The band of the Si-O stretch of O bonded to Hf and Si (mixed with the Hf-O stretch of O bonded to Hf and Si; one mode per cell) at the reacting site after the step O-H* + HfCl4 → O-HfCl3* + HCl on Si0.5Ge0.5(100), with OH on each dimer's Si and H on its Ge, on alternate sides of the row (1.2 nm² cell) was studied in rev-vdW-DF2 (remark: one random arrangement of the alloy; the product may have lower forms), where its avg. bond length (stretching bonds) equals 1.685 Å.
Within rev-vdW-DF2, adsorbed I atom on CoSi2(110) with mixed Co–Si termination is found to have a minimum adsorbate–surface I–Co distance of 2.65 Å and a minimum adsorbate–surface I–Si distance of 2.70 Å.
interstitially incorporated O close to where an amorphous Al2O3 film meets bixbyite-phase In2O3(001) (0.4 Å into the amorphous Al2O3 from interface 2, bonded to 2 Al + 1 In at charge +2, bonded to 4 Al at charge -2, Fermi level at the VBM of bixbyite In2O3, against O2 molecules) was studied in HISS (remark: one site in one model; the defect moves or rebonds away from this site; a lower state of another sort isn't counted; not checked against measurements), where its ΔHf (q = +2) equals -1.21 eV.
Within PBEsol, an isolated Mo adatom on Cu(111) covered with 0.25 ML of I (remark: not checked against measurements; the adatom is only metastable, as it can enter the surface; the adatom is metastable, as it's lower once it enters or rearranges the surface; it may sink or react before it hops; the added element's arrangement is assumed) is found to have an activation energy for adatom hopping along the easiest direction of 0.271 eV.
The band of the O-H stretch of hydrogen-bonded OH bonded to Mo and Si (one mode per cell) at the reacting site before the step O-H* + O-MoOCl3* → (O)2MoOCl2* + HCl (earlier: MoOCl4 binds at O-H and loses Cl as HCl) on amorphous SiO2 with 4.1 OH/nm² (1.5 nm² surface cell) was studied in r²SCAN+rVV10 (remark: such values missed their lab check in r2SCAN+rVV10; one small patch, and a learned potential made the glass), where its ν̃_harm equals 3478 cm^-1 and its harmonic frequency with H replaced by D equals 2533 cm^-1.
A C atom (in C4H12HfN2; bonded to 3 H and N; one of 4 alike) of the adsorbed product of the step O-H* + O-Hf(NMe2)3* → (O)2Hf(NMe2)2* + HNMe2 (earlier: Hf(NMe2)4 binds at O-H and loses NMe2 as HNMe2) on hydroxylated m-HfO2(001) at a bridging OH coverage of 7.6 nm⁻² (adsorbed at a surface density of 0.95 × 10¹⁴ per cm²) was studied in r²SCAN on r²SCAN+rVV10 geometries (remark: the product may have lower forms), where its net Bader charge of the carbon atom in the ground state equals 0.31 e, its Bader charge of C with the core hole (hole charge included) equals -0.81 e, its number of electrons gained by the adsorbate on core-hole formation from Bader analysis, which overestimates the charge transfer equals 0.17 and its difference between the highest and lowest initial-state C 1s shifts of like atoms equals 0.23 eV.
Within PBEsol on HSE06 geometries, a F_O-Zr_Y pair in C-type Y2O3 (charge -1, spin 1/2, on the Y site with 6 O at a mean 2.28 Å, about C1 symmetry, nucleus: Zr with 5 O at 2.07 to 2.44 Å, part of the defect, 3.94 Å from the atom with the most spin) (remark: not checked against measurements) is found to have a ⁹¹Zr quadrupole coupling constant CQ of -70.4 MHz.
Within r2SCAN, Ru [Fm-3m] (in uniaxial strain normal to (110), lateral lattice held) (remark: run without spin, though a magnetic state lies lower at the highest stress; past the first instability in r2SCAN) is found to have a volume change at 6% tensile strain of 6.0 %, a volume change at 9% tensile strain of 9.0 %, a volume change at 12% tensile strain of 12.0 %, a volume change at 15% tensile strain of 15.0 %, a volume change at 18% tensile strain of 18.0 % and a volume change at 21% tensile strain of 21.0 %.
Within harmonic transition-state theory on optB88-vdW//rev-vdW-DF2, the reaction Rh(C2H4)2(acac)* → Rh(C2H4)(acac)* + C2H4* on Rh(211) precovered with 7.9 NH per nm² (1.78 nm² cell, acac: acetylacetonate) (remark: the same calculation in rev-vdW-DF2 missed its lab check on clean surfaces' barriers; a lower path, on which other bonds change too, may exist; may be too fast, as any rise to the separated fragments isn't counted) is found to have a log10 of the forward rate coefficient in s⁻¹ at 200 °C of -3.1, a log10 of the forward rate coefficient in s⁻¹ at 300 °C of 0.0, a log10 of the forward rate coefficient in s⁻¹ at 400 °C of 2.1 and a log10 of the reactive sticking probability at 300 °C, assuming no blocking by the layer of -6.0.
a MoSe2 multilayer of 5 layers stacked AbA CaC AbA BcB CaC (sites labeled bottom to top, uppercase for anions and lowercase for cations) was studied in rev-vdW-DF2 (remark: not checked against measurements), where its difference in mean electrostatic potential at the atomic sites (layer 2 minus layer 1, counted from the bottom) equals 61.2 mV, its difference in mean electrostatic potential at the atomic sites (layer 3 minus layer 2, counted from the bottom) equals -52.5 mV, its difference in mean electrostatic potential at the atomic sites (layer 4 minus layer 3, counted from the bottom) equals -54.7 mV and its difference in mean electrostatic potential at the atomic sites (layer 5 minus layer 4, counted from the bottom) equals -63.3 mV.
Within TASK, In-for-P substitution near the interface of pseudomorphic In0.5Ga0.5As on InP(001) (interface 1, 5.2 Å into InP, 4×In coordination) (remark: one site in one model; one charge is only metastable; the same calculation in HSE06 missed its lab check) is found to have a trap energy ET − EV for the -1/-2 transition, with respect to the In0.5Ga0.5As valence band of 0.86 eV.
Within r²SCAN+rVV10, the etch step (*Si)2(*SiF)SiF + Br(g) → (*Si)2SiBrF + *SiF• (Br• breaking the Si-Si dimer bond) on Si(100)(2×1)-F, one F atop each dimer atom (1.18 nm² supercell) (remark: not checked against measurements; without the halogen atom's spin-orbit coupling) is found to have a ΔE_rxn (separated reactants → product) of -1.76 eV.
ZrO2 [P21/c] (baddeleyite structure, axes a < b < c, β = 99°, in tension along [010], other stresses relaxed) was studied in r2SCAN, where its ε_trans (⊥ load, ⊥ [100]) at ε_axial = +11.2% equals -2.6 %, its ε_trans (⊥ load, ⊥ [100]) at ε_axial = +11.6% equals -2.5 % and its ε_trans (⊥ load, ⊥ [100]) at ε_axial = +11.9% equals -2.1 %.
The reaction SiCl3* → SiCl2* + Cl* (decomposition of an adsorbed fragment; the group's Cl moves to a surface Ge atom that is bonded to its site, and its Si atom bonds to a surface Ge atom that is bonded to its site) at neighbouring atoms of two dimers in one row (Ge-SiCl3 and Ge-Cl) on Ge(001)-(2×1), bare except at the reaction site (2.56 nm² supercell) was studied in transition-state theory on HSE06-D3(BJ)//r²SCAN+rVV10 (remark: r2SCAN+rVV10 missed its lab check on barriers; a state with two lone dangling bonds may have a lower, spin-polarized form), where its decadic logarithm of the kinetic constant for passing over the barrier, k in s⁻¹, at 300 °C equals 3.6, its decadic logarithm of the kinetic constant for passing over the barrier, k in s⁻¹, at 400 °C equals 5.0 and its decadic logarithm of the kinetic constant for passing over the barrier, k in s⁻¹, at 500 °C equals 6.0.
Within binary-encounter-Bethe (BEB) theory on G0W0 levels//ωB97X-D3(BJ), gaseous ClF (name: chlorine monofluoride) (remark: not checked against measurements) is found to have an energy of the electron-impact ionisation cross-section maximum of 91 eV.
Within RPBE on r²SCAN geometries, the Sb primary knock-on atom (PKA) in AlSb [F-43m, no. 216] (E_PKA = 10.9 eV, single run, coordination 4 Al, 144-atom box, 0 K, recoil angle ≈3° to [-1-1-1] and 3° to a PKA-to-neighbor bond vector, impact parameter b = 0.1 Å for Al 2.7 Å ahead) (remark: not checked against measurements) is found to have a maximum potential energy along the trajectory relative to the perfect crystal of 7.65 eV.
Within r²SCAN+rVV10, the etch step (*N)2(*NH)SiF + HCl(g) → (*N)(*NH)SiClF + *NH (HCl breaking the Si-N back bond (to *N)) on (0001) surface of β-Si3N4 with 6.0 NH2 nm⁻² and 6.0 NH nm⁻² (1.50 nm² supercell) (remark: this method missed its lab check on barriers; a higher saddle may lie on the way; the saddle covers only a later part of the step; the saddle covers only part of the step) is found to have a reverse activation barrier, Ea,rev of 0.28 eV.
Within r²SCAN+rVV10//rev-vdW-DF2, the dissociation of adsorbed H2 into 2 adsorbed H on Al/Rh-terminated RhAl(110) precovered with CH3 at 8.9 per nm² (supercell area of 1.01 nm²) (remark: the same calculation in rev-vdW-DF2 missed its lab check on clean surfaces' barriers; getting through the layer probably has a higher barrier; it binds differently on the clean surface) is found to have a change in transition-state energy from the clean surface, with both energies relative to the gas of 0.87 eV.
A W_Ti center in rutile (TiO2) (total magnetic moment 0 μB for q = +2 and 1 μB for q = +1) was studied in HSE06 (remark: depends on the cell's size; the host also self-traps holes; such barriers missed their lab check, and real ones can be far lower), where its classical barrier for hole capture at charge state +1 (configuration-coordinate diagram) equals 1.26 eV.
the dissociation of adsorbed HCOOH to adsorbed HCO and OH on the Mo(110) surface with CH2CHCHCH2 preadsorbed at a coverage of 1.8 nm⁻² (supercell area of 1.12 nm²) was studied in rev-vdW-DF2 (remark: not checked against measurements; the layer has a lower arrangement that the search missed), where its reaction energy relative to isolated adsorbed species, without coadsorbate interactions equals -1.50 eV.
Mg on Si's site next to Ti on Si's site in 4H-SiC [P63mc] (4H polytype, charge -1, C1 symmetry, local vibrational mode: the 2nd highest of 4, mostly of atoms other than the defect's Mg, in a phonon gap) was studied in r2SCAN, where its kinetic energy distribution (KED) fraction for one carbon atom 2.07 Å from the defect's magnesium equals 0.55 and its kinetic energy distribution (KED) fraction for the Mg atom in the defect equals 0.07.
a single Si vacancy in the near-interface region of SiO2 on (111)-oriented Si (4.0 Å into Si from interface 1, 4-fold Si-coordinated site) was studied in HISS (remark: one site in one model; a nearby site is lower; a lower state of another sort isn't counted; the same calculation in HSE06 missed its lab check), where its effective correlation energy U (negative for negative-U behavior), charge state +1 equals 0.33 eV, its effective correlation energy U (negative for negative-U behavior), charge state 0 equals 0.92 eV and its effective correlation energy U (negative for negative-U behavior), charge state -1 equals 0.46 eV.
Within r²SCAN+rVV10//rev-vdW-DF2, adsorbed TaBr on Si-terminated TaSi2(10-12) carrying 3.9 pre-adsorbed Cl per nm² (supercell area of 1.53 nm²) (remark: the same calculation in rev-vdW-DF2 missed its lab check on clean surfaces; the layer rearranges into a higher form than its reference, and a lower one may exist) is found to have an E_form (ref. Ta(s), HBr(g), H2(g)) of -1.78 eV and a ΔΔE_ads vs. clean surface (positive = weaker binding) of 0.19 eV.
Within r2SCAN, ordered Sb-for-W substitution (1 per 16 W sites) in W [Im-3m, no. 229] (charge-neutral W15Sb cell with Pm-3m symmetry, uniaxial tensile loading along [100], all other stress components relaxed to zero) is found to have an E_strain at tensile strain ε = 15% of 240.4 meV/atom and an E_strain at tensile strain ε = 17.5% of 296.4 meV/atom.
adsorbed cyclo[CH(SiH3)CHCHCHCH] on tetragonal MoSi2(110) with Mo/Si termination was studied in optB88-vdW//rev-vdW-DF2 (remark: the same calculation in rev-vdW-DF2 missed its lab check on binding energies; some starts fell apart, so it may be short-lived), where its harmonic free energy of adsorption at 10 Pa and 200 °C equals -0.77 eV, its harmonic free energy of adsorption at 10 Pa and 300 °C equals -0.45 eV and its harmonic free energy of adsorption at 10 Pa and 400 °C equals -0.14 eV.
An O atom (bonded to 3 In; to 3 In and 1 Zn without the defect; 2.28 Å from the defect) at an O vacancy (charge +2; the missing O was bonded to 3 In; nearest metals In at 2.3 Å, In at 2.4 Å, In at 2.8 Å, In at 3.6 Å and In at 3.6 Å) in amorphous phase of In-Ga-Zn-O with 4:1:1 cation stoichiometry was studied in HSE06 on r²SCAN geometries (remark: such values missed their lab check; a learned potential made the glass; includes a lasting rearrangement of the glass), where its ¹⁷O C_Q equals 4.79 MHz.
Within HSE06 on r²SCAN geometries, an O atom (bonded to 2 Ga and 1 Zn; 3.36 Å from the defect) at an O vacancy holding one H (charge +1; as H on metal; the missing O was bonded to 2 Ga and 2 Zn; nearest metals Zn at 1.7 Å, Ga at 1.9 Å, Ga at 2.3 Å, Zn at 2.4 Å and Ga at 3.4 Å) in amorphous phase of In-Ga-Zn-O with 1:3:2 cation stoichiometry (remark: such values missed their lab check; a learned potential made the glass) is found to have a ¹⁷O C_Q of 4.73 MHz.
Within r2SCAN, the nearest metal to an H on metal at an O vacancy holding one H (charge -1; with two electrons trapped on metals) in amorphous phase of In-Ga-Zn-O with 2:1:3 cation stoichiometry (remark: such values missed their lab check; a learned potential made the glass; most sites may ionize in a larger cell; some sites aren't minima in HSE06; some sites include a lasting rearrangement of the glass; most sites are probably less stable than at charge +1) is found to have a site-averaged magnitude of the ⁷¹Ga NMR quadrupolar coupling C_Q (4 such Ga sites) of 17.9 MHz, a smallest absolute ⁷¹Ga NQCC (C_Q) across 4 sites where that atom is Ga of 13.5 MHz, a largest magnitude of the ⁷¹Ga quadrupole coupling constant C_Q over 4 sites where the metal is Ga of 25.6 MHz and a 1σ variability of the ⁷¹Ga QCC magnitude (C_Q) among 4 Ga sites of 5.4 MHz.
Within HSE06 ΔSCF on r²SCAN+rVV10 geometries, an N atom (in C8H25HfN4; bonded to 2 C and Hf; one of 3 alike) of reacted Hf(NMe2)4 (split into C6H18HfN3 (on O) and C2H7N (with H from the slab, with no bond to the surface)) on AlN(10-10) with coadsorbed OH and H, one on each first-layer Al and N atom, respectively (adsorbed at a surface density of 1.08 × 10¹⁴ per cm²) (remark: its lab check passed, but had no case like this; the surface is metastable, as it has a lower form; other products may be lower) is found to have an EB(N 1s) (adsorbate-free surface E_vac = 0, calibrated to one experimental line) of 401.70 eV and a N 1s binding energy shift relative to the substrate peak of -0.19 eV.
One Ar atom in LaAlO3 with an amorphous structure (at one cell's bottleneck, in a ring of 3 Al, 2 La and 5 O atoms, centred 1.95 Å from the nearest atom of the undisturbed glass, closest contact Ar to O 2.56 Å) was studied in r²SCAN on r²SCAN+rVV10 geometries (remark: not checked against measurements; a learned potential made the glass; bonds of the glass change), where its permeation energy barrier ΔE_perm (top of the easiest pathway through the glass, with the free gas as zero) equals 3.17 eV and its diffusion barrier (highest point on the lowest-barrier path through the glass, relative to the lowest-energy site) equals 2.05 eV.
Within ωB97M-V//ωB97X-D3(BJ), gaseous Ru(CH3CH(CH3)O)F4 is found to have a 2S+1 (ground state) of 4.
Fe adatom at a close-packed Pt(100) step was studied in transition-state theory on r²SCAN+rVV10 (remark: this method missed its lab check on barriers; the prefactor is assumed, and may be tenfold off), where its push-out rate per path for descending the step at 25 °C equals 1.9 s⁻¹, its push-out rate per path for descending the step at 100 °C equals 590 s⁻¹, its push-out rate per path for descending the step at 250 °C equals 420000 s⁻¹ and its push-out rate per path for descending the step at 400 °C equals 1.6e+07 s⁻¹.